Ru(acac)3(ad) → Ru(acac)2(ad) + acac(ad) at the ruthenium (0001) surface, acac: acetylacetonate; optB88-vdW//rev-vdW-DF2 (remark: the same calculation in rev-vdW-DF2 missed its lab check; an adsorbed state has a lower form, perhaps behind a barrier; DFT didn't follow the whole path); Ea from the adsorbed reactant: 0.22 eV
step c-[CH₂CH₂CH₂CHCHCH](ad) → chd(ad) + H(ad) on the (111) facet of Mo, chd: 1,3-cyclohexadiene; RPBE//rev-vdW-DF2; Ea from the adsorbed reactant: 0.35 eV